Simulation summary

Compound, Space group, Case, Method, Formation energy [eV/atom], measured
tetragonal MnPt4, #87, -, r2SCAN, -0.35, -
cubic Ni3MnO4, #221, -, r²SCAN+U, -1.38, -
trigonal NaScZr2S6, #162, -, r²SCAN+rVV10, -1.88, -
orthorhombic K2MgO2, #72, -, HSE06, -1.71, -
monoclinic Pb15PtS32, #5, non-spin-polarized, HSE06, -0.31, -
triclinic Fe9O10, #2, -, r²SCAN+U, -1.47, -
orthorhombic Ta4InB4, #71, -, r2SCAN, -0.72, -
hexagonal Bi2Zr9N6, #189, -, r2SCAN, -1.31, -
rhombohedral KNaBa7Al12O24Te, #160, -, r2SCAN, -3.12, -
tetragonal ordered Ba0.5Sr0.5O, #123, -, HSE06, -2.61, -
rhombohedral NaAcTe2, #166, -, r²SCAN+rVV10, -1.66, -
Zn2TiO4, I-42d, -, r²SCAN+rVV10, -2.35, "Zn2TiO4 (Fd-3m): formation enthalpy = -1650 kJ/mol, or -2.4426 eV/atom (298 K)"